According to r²SCAN+rVV10, an inhibitor layer of phenylphosphonic acid (bound by PhPO3H2 → PC6H6O3* + ½ H2) on bare TiN(100) slab (1.78 nm² cell, 0.6 molecules per nm²) (remark: its electronic state is in doubt) has a workfunction of 2.82 eV. At the r²SCAN+rVV10 level, a full inhibitor layer of iodoethane (bound by EtI → C2H5* + I*) on bare (110) face of molybdenum (1.54 nm² cell, 2.6 molecules per nm²) shows a workfunction of 3.45 eV.